formula & space group & case & functional & remark & result \\
\hline
B$_6$O$_{13}$Zn$_4$ & I$\bar{4}$3m & - & DFT (r2SCAN) & signs depend on the cell's orientation & second-harmonic coefficient (d14) 0.85 pm/V \\
O$_3$W & Pm$\bar{3}$m & conduction electrons & r2SCAN+SOC & The undoped crystal's own electrons and holes change the coefficient by 10 μV/K or more up to 10¹⁹ per cm³ at 900 K, and the second set's often at heavier doping and lower temperature too. Those values hang on the gap, and on giving electrons and holes the same relaxation time. r2SCAN usually makes a gap too narrow. HSE06 gives these bands a gap of 1.51 eV & Seebeck coefficient at 900 K (doping 1e+18 per cm³) -381 μV/K; Seebeck coefficient at 900 K (doping 1e+19 per cm³) -422 μV/K; Seebeck coefficient at 900 K (doping 1e+20 per cm³) -270 μV/K; Seebeck coefficient at 900 K (doping 1e+21 per cm³) -107 μV/K \\
Ge$_2$Ni$_7$Zn$_6$ & Fd$\bar{3}$m & - & DFT (r2SCAN) & - & mean phonon frequency (Ni) 174 cm-1; mean phonon frequency (Zn) 176 cm-1; mean phonon frequency (Ge) 159 cm-1 \\
orthorhombic Ba$_2$O$_4$Si & Pnma & inner-shell 3d electrons of Ba atoms, reference: barium, in space group 229 & DFT (r2SCAN) & - & binding energy from the valence band top 778.14 eV; binding energy shift -2.36 eV; initial state part of the shift -4.44 eV; screening part of the shift 2.08 eV \\